First-principles data

Calculations on a Zn atom (bonded to 4 O; 3.87 Å from the defect) at an O vacancy holding one H (charge -1; as H on metal; the missing O was bonded to 1 In, 1 Ga and 2 Zn; nearest metals Zn at 1.8 Å, In at 2.0 Å, Ga at 2.2 Å, Zn at 2.3 Å and In at 3.4 Å) in amorphous InGaZnO4 (cooled at 270 K/ps) with r²SCAN (remark: such values missed their lab check; a learned potential made the glass; it may ionize in a larger cell; metals trap two of the electrons, and in HSE06 such forms are almost never as stable as charge +1; includes a lasting rearrangement of the glass) yield a ⁶⁷Zn NQCC (C_Q) of 18.4 MHz and an asymmetry parameter η of the electric field gradient tensor of 0.04.